## HgSe (mercury(II) selenide) (P6₃/mmc, #194)
HSE06 results
theoretical band-gap energy: 0.00 eV
experiment: HgSe (F-43m): band gap = 0.0 eV (zero-gap material)

## Au2Bi (Fd-3m), at 1.5 GPa
PET-OMAD-S (machine-learned potential) results
lowest zone-center optical phonon frequency (negative if imaginary): 18.69 cm^-1

## ordered Hf₀.₂₅Zr₀.₇₅S₂ (C222, #21)
MACE-MPA-0 (machine-learned potential) results
ΔHf: -1.43 eV atom⁻¹

## demicheleite-(Br) (BiSBr) (Pnma)
PBE+D3(BJ) results
longest Bi bond length in the first coordination shell: 3.046 Å

## ordered AlP₀.₅As₀.₅ (P3m1, #156)
PBEsol results
volume: 21.6 Å³/atom

## TiTaMoAl9 (Fmm2)
PBE results
ΔHf: -0.35 eV atom⁻¹

## In₂B₂P₃Sb (Cmm2, #35)
PET-OMAD-S (machine-learned potential) results
bulk modulus: 79 GPa

## PtPdSe2S2 (P21)
rev-vdW-DF2 results
Hill-averaged shear modulus GH: 21.29 GPa
Young's modulus E in the Hill approximation: 55.29 GPa

## VPbO₃ (P4mm, #99), spins alternating (001) planes
r2SCAN results
remark: doubtful: it includes the strain energy of another functional's geometry
ΔE with respect to the FM-initialized state: 3.67 meV per V atom

## ordered InSb₀.₇₅P₀.₂₅ (P-43m, #215)
PBEsol results
lowest zone-center optical phonon frequency (negative if imaginary): 42.83 cm^-1

## ordered YIn₀.₅Al₀.₅N₂ (P2/m, #10)
PBEsol results
average of the 6 shortest interatomic distances from the In site: 2.315 Å

## ordered CdS₀.₅Te₀.₂₅Se₀.₂₅ (P-4m2, #115)
HSE06@PBE results
theoretical minimum vertical band gap: 1.219 eV

## Al₃PAs₂ (Imm2, #44)
GFN1-xTB (tight binding) results
volume: 21.5 Å³/atom

## Ti₃SrBa₂O₉ (Cmmm, #65), -1% biaxial strain in the (001) plane
rigid-ion Morse (force field) results
volume: 12.5 Å³/atom

## Al₂BiLaO₆ (P4/nbm, #125)
PBEsol results
conduction-band effective mass: 0.60 m0

## HgPbSTe (Pmm2, #25)
HSE06 results
theoretical band-gap energy: 0.00 eV